InGaZnO4 in a low-density amorphous state at 4.75 g/cm³, O atom (neighbours Ga at 1.85 Å (which has 4 O), In at 2.20 Å (4 O), In at 2.22 Å (5 O), In at 2.32 Å (4 O); 2.76 Å from the defect) at an O vacancy holding one H (charge 0; as H on metal; the missing O was bonded to 1 In, 1 Ga and 1 Zn; nearest metals In at 1.7 Å, Zn at 2.2 Å, Zn at 3.2 Å, In at 3.4 Å and Ga at 3.4 Å); LAK on r2SCAN geometries (remark: a learned potential made the glass; this form is never the stable one in HSE06); s-projected atomic spin population (PAW sphere) 0.006 electrons; α minus β p-electron population in the atom's PAW sphere 0.045 electrons